{"formula": "WRhNi6", "sg": "I4/mmm", "case": "(100) surface, 3.6 Å film", "xc": "r2SCAN+SOC", "remark": "doubtful", "work function [eV]": 4.9}